compound & symmetry & case & theory & remark & result \\
\hline
alpha-alumina & R3̄c, No. 167 & fluorine-on-oxygen substitution complexed with the hydrogen interstitial (F_O–Hᵢ), spin magnetic moments of 1 and 0 μB in charge states +1 and 0, respectively & r2SCAN + one-dimensional multiphonon theory with HSE06 coupling & one charge is never the lowest (negative U); one vibration describes it poorly; from an extrapolated curve; such values missed their lab check badly, and real capture can be far faster & direct multiphonon capture cross-section at 300 K (hole capture at charge 0) 1.6e-16 cm² \\
the reaction Ir(MeCp)(chd)* → Ir(cyclo[C(CH2)CHCHCHCH])(chd)* + H* on Ir(111) precovered with 5.6 CO per nm² & - & 1.61 nm² cell, chd: 1,3-cyclohexadiene & r2SCAN+rVV10//rev-vdW-DF2 & the same calculation in rev-vdW-DF2 missed its lab check on clean surfaces' barriers; it binds differently on the clean surface & energy of the transition state less that on the clean surface, both relative to the gas 0.24 eV \\
4H-silicon carbide & P6₃mc, No. 186 & chlorine-on-carbon substitution complexed with a titanium-on-silicon substitution (Cl_C–Ti_Si), 4H polytype, charge +1, spin 1, on the quasi-cubic site of C and the quasi-cubic site of Si, about Cs symmetry, nucleus: C with 4 Si at 1.86 to 1.89 Å, 6.72 Å from the atom with the most spin, mean of 2 alike & r2SCAN on HSE06 geometries & the ground state is unsure & net spin on the atom (in its Voronoi cell) 0.017 electrons \\
NiAl (nickel monoaluminide) & Pm3̄m, No. 221 & Ru on one Ni site paired with O displaced from the center of a second, vacant Ni site, CsCl-type structure, 108-site supercell, pair separation 3.25 Å, lattice-site separation 2.86 Å, 2 shared host neighbors, O coordinated by 4 Al and 1 Ni & r²SCAN & - & change in the relaxation volume on pairing 0.8 Å³; largest displacement of a host atom 0.31 Å; Bader charge of Ru -3.36 e; shortest Ru-Al distance 2.48 Å; displacement of Ru off the lattice site 0.08 Å; Bader charge of O -1.71 e \\
a-InGaZnO₄ (6.9 OH/nm²) & - & C atom (in C2H7GaNO; bonded to 3 H and N; one of 2 alike) of the adsorbed product of the step O-Ga(NMe2)2* + H2O → O-Ga(NMe2)(OH)* + HNMe2 (earlier: Ga(NMe2)3 monomer binds at O-H and loses NMe2 as HNMe2), surface concentration Γ = 0.86 nm⁻² & HSE06 ΔSCF on r2SCAN+rVV10 geometries & its lab check passed, but had no case like this; one small patch, and a learned potential made the glass; the surface is metastable, as it has a lower form; the product may have lower forms & core-level C 1s binding energy (from the vacuum level of the adsorbate-free surface, calibrated to one measured line) 290.98 eV \\
SiO₂/Si₀.₇₅Ge₀.₂₅(001) strained to Si & - & Si dangling bond (backed by two Si and one Ge, a model of the Pb1 centre) with added O near the interface, at a depth of 1.0 Å in the Si₀.₇₅Ge₀.₂₅ from interface 1 & TASK & one site in one model; shallow levels aren't counted; a lower structure may be missing; the passivant also bonds to other atoms; its rebonding leaves an atom further out short of a bond; its depth differs with its charge & stable charge with the Fermi level at the VBM of Si0.75Ge0.25 0.00 e; stable charge with the Fermi level at the CBM of Si0.75Ge0.25 -1 e \\
β-Ga2O3 & C2/m & Hf on Ga's site next to interstitial O, charge 0, spin 1/2, on the Ga site with 6 O at a mean 2.00 Å, about C1 symmetry, nucleus: O with 3 Ga at 1.84 to 1.94 Å, 2.2 Å from the atom with the most spin & HSE06 & this charge is never the stable one & isotropic ¹⁷O hyperfine coupling a -45.5 MHz; axial ¹⁷O hyperfine coupling b (A∥ = a + 2b) -22.5 MHz; quadrupole coupling eQVzz/h of ¹⁷O 4.65 MHz; field-gradient asymmetry η 0.40; net spin on the atom (in its Voronoi cell) 0.124 electrons; net s spin on the atom (in its PAW sphere) 0.006 electrons \\
Si(100)-(2×1), with one Br on each dimer atom & - & one impact of a neutral 25 eV Kr atom, incident along the normal, on a line that passes 0.93 Å from Br 2.1 Å above the top and 0.70 Å from Si at the top, slab at 0 K, depths below the host's highest atom, negative above it & r2SCAN molecular dynamics & one trajectory, not a mean & kinetic energy of the projectile (at 69.5 fs) 6.57 eV; kinetic energy of the projectile (at 106.9 fs) 2.72 eV; kinetic energy of the projectile (at 190.9 fs) 0.49 eV; kinetic energy of the projectile (at 307.9 fs) 1.54 eV; kinetic energy of the projectile (at 373.9 fs) 1.70 eV \\
a-In–Ga–Zn–O with cation ratio In:Ga:Zn = 4:1:1 & - & Ga atom (bonded to 4 O at 1.80 to 1.96 Å), quenched structure 6, no defects & HSE06 on r2SCAN geometries & such values missed their lab check; a learned potential made the glass & quadrupole coupling C_Q of ⁷¹Ga 28.4 MHz \\
a-Ga-Zn-O (cation ratio Ga:Zn = 1:2) & - & 24 Ga atoms, quenched structure 5, no defects & r²SCAN & such values missed their lab check; a learned potential made the glass & mean size of the quadrupole coupling C_Q of ⁷¹Ga (over all) 16.0 MHz; mean size of the quadrupole coupling C_Q of ⁷¹Ga (over the 18 bonded to 4 O) 15.5 MHz; mean size of the quadrupole coupling C_Q of ⁷¹Ga (over the 5 bonded to 5 O) 17.6 MHz \\
(2×1)-reconstructed Si₀.₅Ge₀.₅(100) surface with each dimer atom terminated by one fluorine atom & - & etch step (*Ge)(*Si)GeF2 + H(g) → (*Ge)GeHF2 + *Si• (H• breaking the Ge-Si back bond, from the Ge side; once the site has reacted with 1 F2), at a site with one Ge that starts bonded to F at 1.72, F at 1.78, Si at 2.40 and Ge at 2.43 Å, whose 2.40 Å bond breaks, 1.22 nm² cell & r2SCAN+rVV10 & its k-points omit Γ, so the gap may be too wide; one random arrangement of the alloy & highest occupied level of the slab (before the step, relative to vacuum) -7.05 eV; lowest unoccupied level of the slab (before the step, relative to vacuum) -5.56 eV \\
OH-terminated α-cristobalite SiO₂(101) with 4.9 OH nm⁻² as single silanols & - & reaction O-WF5* + glycol → O-WF4(OCH2CH2OH)* + HF (co-reactant's ligand exchange; following O-H* + WF6 → O-WF5* + HF; the grafted W is bonded to one O of the surface), 1.63 nm² supercell & rev-vdW-DF2//r2SCAN+rVV10 & r2SCAN+rVV10 missed its lab check on barriers & activation barrier (from the adsorbed state) 0.82 eV; transition-state energy (relative to the separated reactants) -0.20 eV; reverse barrier (from the adsorbed products) 0.82 eV \\